Computed values

Q: What does optB86b-vdW on r2SCAN geometries give for Ta diffusing by the vacancy mechanism in tetragonal Ru2Al3 (I4/mmm) (substitutional on the Al site, paired with V_Al) (remark: the same calculation in r2SCAN missed its lab check; a lower, disordered structure isn't counted)?
A: The diffusion activation energy at constant vacancy concentration is 1.32 eV.

Q: What does RPBE on r2SCAN geometries give for Zr migration by the vacancy mechanism in NbB2 (P6/mmm) (on Nb's site, paired with a vacancy of Nb) (remark: the same calculation in r2SCAN missed its lab check)?
A: The diffusion activation energy at constant vacancy concentration is 5.92 eV.

Task: estimate the optB86b-vdW on r2SCAN geometries result for Hf diffusing by the vacancy mechanism in tetragonal moly disilicide (I4/mmm) (substitutional on the Mo site, paired with V_Mo) (remark: the same calculation in r2SCAN missed its lab check; may not be converged with the cell's size; an upper bound).
Answer: diffusion activation energy at constant vacancy concentration 5.66 eV

Task: estimate the PBEsol on r2SCAN geometries result for Hf migration by the vacancy mechanism in Ta2C (P-3m1) (on Ta's site, paired with a vacancy of Ta) (remark: the same calculation in r2SCAN missed its lab check).
Answer: diffusion activation energy at constant vacancy concentration 3.21 eV

Q: What does PBEsol on r2SCAN geometries give for Rh migration by the vacancy mechanism in NiSi (Pnma) (on Ni's site, paired with a vacancy of Ni, axes b < a < c) (remark: the same calculation in r2SCAN missed its lab check)?
A: The diffusion activation energy at constant vacancy concentration is 2.46 eV.

Q: What does optB86b-vdW on r2SCAN geometries give for In diffusing by the vacancy mechanism in cubic tantalum(IV) carbide (Fm-3m) (substitutional on the C site, paired with V_C) (remark: the same calculation in r2SCAN missed its lab check)?
A: The diffusion activation energy at constant vacancy concentration is 2.92 eV.

Task: estimate the RPBE on r2SCAN geometries result for W diffusing by the vacancy mechanism in cubic ScAl (Pm-3m) (from substitutional W on the Sc sublattice plus an Sc vacancy, the most stable pair having W on an Al site) (remark: the same calculation in r2SCAN missed its lab check).
Answer: diffusion activation energy at constant vacancy concentration 1.13 eV

Q: What does PBEsol on r2SCAN geometries give for Ge diffusing by the vacancy mechanism in hexagonal tungsten monocarbide (P-6m2) (substitutional on the C site, paired with V_C) (remark: the same calculation in r2SCAN missed its lab check)?
A: The diffusion activation energy at constant vacancy concentration is 3.32 eV.